[r²SCAN] ordered SnS0.25Se0.75 [C2/m, No. 12], -1.6% [001] uniaxial strain: strain-induced change in total energy = 1.361 meV atom⁻¹, uniaxial tensile stress (negative in compression) = -0.969 GPa
[r²SCAN-L] InAl7N2P6 [Pmm2], +1.2% uniaxial strain along [010]: strain-induced change in total energy = 1.199 meV atom⁻¹, uniaxial tensile stress (negative in compression) = 1.803 GPa